Simulation summary

With r2SCAN+rVV10, we obtain for tetragonal Ce1 Mg1 N1 Sb1 (P4/nmm) an atomic volume of 21.2 A^3/atom. Calculations on rhombohedral Bi3 O6 Sr1 (R-3) with r2SCAN+rVV10 yield an atomic volume of 16.1 A^3/atom. Calculations on CrB-type LaGa (Cmcm) with DFT (r2SCAN) yield an atomic volume of 28.0 A^3/atom. With DFT (r2SCAN), we obtain for ThCr2Si2-type LaCo₂P₂ an atomic volume of 15.9 A^3/atom. With DFT (r2SCAN), we obtain for hexagonal O3 Pt1 Sr1 (P6₃mc) an atomic volume of 14.5 A^3/atom. With DFT (r2SCAN), we obtain for A-site-ordered perovskite BiCu₃Mn₄O₁₂ an atomic volume of 9.6 A^3/atom. With r2SCAN+rVV10, we obtain for rhombohedral As1 Sb2 Te1 (R-3m) an atomic volume of 27.3 A^3/atom. Calculations on triclinic Co1 O8 P2 Sb1 (P-1) with r2SCAN+U+rVV10 yield an atomic volume of 12.1 A^3/atom. Calculations on orthorhombic Bi1 Na2 Sn2 (Cmmm) with r2SCAN+rVV10 yield an atomic volume of 26.9 A^3/atom. With r2SCAN+U, we obtain for monoclinic Cu1 O8 P2 V1 (P2₁/m) an atomic volume of 11.2 A^3/atom. With r2SCAN+rVV10, we obtain for L12 Ni3Ge (Pm-3m) an atomic volume of 10.9 A^3/atom. Calculations on orthorhombic Ba1 Cu10 Y1 (Pmmm) with DFT (r2SCAN) yield an atomic volume of 15.6 A^3/atom.